Calculated properties

* Pt2GeSi in Pmma, (100) surface, 9.8 Å film: r2SCAN ⟨d_NN⟩ 2.445 Å, slab thickness d between the centres of the outermost atoms 7.651 Å, shortest interatomic distance 2.410 Å
* (100)-oriented PtCo₂Ir surface in I4̄m2, 3.7 Å slab: PBEsol ⟨d_NN⟩ 2.440 Å, slab thickness d between the centres of the outermost atoms 2.102 Å, shortest interatomic distance 2.398 Å
* SnVS₄ in C2/m, two-dimensional (2D) nanosheet, 2-layer: PBE+D3(BJ) (remark: doubtful: the cells may differ in a second way, such as a distortion that only some of them made, so their differences needn't come from the stated change) ⟨d_NN⟩ 2.391 Å
* (001)-oriented Al₂Ga surface in C2/c, 4.6 Å slab: PBEsol ⟨d_NN⟩ 2.848 Å, slab thickness d between the centres of the outermost atoms 2.488 Å, shortest interatomic distance 2.832 Å